Simulation summary

With r2SCAN+rVV10, we obtain for the etch step (*Ge)2(*GeH)Ge• + PF5(g) → (*Ge)2(*GeH)GeF + PF4(g) (the dangling bond taking F from PF5) on H-Ge(100) surface (2×1, 1 H on each dimer atom) (1.28 nm² surface cell) (remark: this method missed its lab check on barriers; a state is metallic, and so sensitive to the k-mesh; other bonds change too; semilocal DFT tends to lower or remove radicals' barriers) a ΔE‡ relative to the adsorbed reactants of 0.78 eV, a transition-state energy relative to the separated reactants of 0.32 eV, an energy barrier for the back reaction from the adsorbed product complex of 0.34 eV and an overall activation energy (maximum energy rise from any state to any later state, desorption included) of 1.19 eV.